Simulation summary

At the GGA-PBEsol level, Ni12InSi3 (space group P4/mmm) shows a C33 of 311.1 GPa, a C44 of 128.2 GPa, a ν (Hill average) of 0.302, a speed of sound (longitudinal, polycrystalline) of 6.422 km/s, a polycrystalline shear wave velocity of 3.418 km/s and a Debye temperature from elastic constants of 513.0 K. At the GGA-PBEsol level, Ti5WMn4 (space group P4/mmm) shows a C33 of 293.9 GPa, a C44 of 47.07 GPa, a ν (Hill average) of 0.374, a speed of sound (longitudinal, polycrystalline) of 5.838 km/s, a polycrystalline shear wave velocity of 2.615 km/s and a Debye temperature from elastic constants of 370.9 K. At the HSE level, Lu4InGaN2 (space group P-6m2) (cell parameters taken from Y4InGaN2) shows a C33 of 149.8 GPa, a C44 of 55.31 GPa, a ν (Hill average) of 0.189, a speed of sound (longitudinal, polycrystalline) of 4.023 km/s, a polycrystalline shear wave velocity of 2.492 km/s and a Debye temperature from elastic constants of 299.1 K. According to r²SCAN, Y2Mn3NiSi4 (space group P-4m2) (remark: doubtful) has a C33 of 209.9 GPa, a C44 of 93.52 GPa, a ν (Hill average) of 0.228, a speed of sound (longitudinal, polycrystalline) of 6.533 km/s, a polycrystalline shear wave velocity of 3.880 km/s and a Debye temperature from elastic constants of 509.9 K. At the r²SCAN level, TaCo4Al5 (space group P4/mmm) shows a C33 of 292.3 GPa, a C44 of 155.0 GPa, a ν (Hill average) of 0.229, a speed of sound (longitudinal, polycrystalline) of 6.923 km/s, a polycrystalline shear wave velocity of 4.107 km/s and a Debye temperature from elastic constants of 586.8 K. According to AM05, MgCd2ZnS4 (space group P-42m) has a C33 of 76.80 GPa, a C44 of 28.56 GPa, a ν (Hill average) of 0.357, a speed of sound (longitudinal, polycrystalline) of 4.726 km/s, a polycrystalline shear wave velocity of 2.227 km/s and a Debye temperature from elastic constants of 262.8 K. At the r²SCAN level, WPd8 (space group I4/mmm) shows a C33 of 264.2 GPa, a C44 of 101.1 GPa, a ν (Hill average) of 0.340, a speed of sound (longitudinal, polycrystalline) of 4.847 km/s, a polycrystalline shear wave velocity of 2.386 km/s and a Debye temperature from elastic constants of 324.5 K. According to HSE, Ba5Zn6 (space group P-6m2) has a C33 of 38.33 GPa, a C44 of 11.39 GPa, a ν (Hill average) of 0.297, a speed of sound (longitudinal, polycrystalline) of 2.625 km/s, a polycrystalline shear wave velocity of 1.411 km/s and a Debye temperature from elastic constants of 147.3 K. At the rVV10 level, NbZrSTe3 (space group P3m1) shows a C33 of 45.69 GPa, a C44 of 14.22 GPa and a ν (Hill average) of 0.252. According to SOGGA, ZrTiSn2Se2 (space group P4mm) has a C33 of 223.0 GPa, a C44 of 27.32 GPa and a ν (Hill average) of 0.303. According to HSE, PtPdGeSi (space group P4mm) has a C33 of 355.5 GPa, a C44 of 84.29 GPa, a ν (Hill average) of 0.324, a speed of sound (longitudinal, polycrystalline) of 4.785 km/s, a polycrystalline shear wave velocity of 2.439 km/s and a Debye temperature from elastic constants of 330.2 K. According to GAM, K5PtAgO2 (space group P4/mmm) has a C33 of 55.74 GPa, a C44 of 8.15 GPa, a ν (Hill average) of 0.257, a speed of sound (longitudinal, polycrystalline) of 3.316 km/s, a polycrystalline shear wave velocity of 1.897 km/s and a Debye temperature from elastic constants of 199.5 K. At the GGA-PBEsol level, Sc6CuAuAl4 (space group I4/mmm) shows a C33 of 103.3 GPa, a C44 of 74.67 GPa, a ν (Hill average) of 0.298, a speed of sound (longitudinal, polycrystalline) of 5.496 km/s, a polycrystalline shear wave velocity of 2.950 km/s and a Debye temperature from elastic constants of 370.7 K. At the GGA-PBEsol level, K5AuAs2 (space group R-3m) shows a C33 of 50.71 GPa, a C44 of 4.01 GPa, a ν (Hill average) of 0.321, a speed of sound (longitudinal, polycrystalline) of 2.929 km/s, a polycrystalline shear wave velocity of 1.504 km/s and a Debye temperature from elastic constants of 159.1 K. According to r²SCAN, Hf2V3Rh (space group R-3m) has a C33 of 293.3 GPa, a C44 of 84.66 GPa, a ν (Hill average) of 0.324, a speed of sound (longitudinal, polycrystalline) of 5.169 km/s, a polycrystalline shear wave velocity of 2.637 km/s and a Debye temperature from elastic constants of 348.2 K. According to GGA-PBEsol, Ir4Mg3Si (space group I4/mmm) has a C33 of 277.5 GPa, a C44 of 106.0 GPa, a ν (Hill average) of 0.270, a speed of sound (longitudinal, polycrystalline) of 5.004 km/s, a polycrystalline shear wave velocity of 2.811 km/s and a Debye temperature from elastic constants of 387.1 K.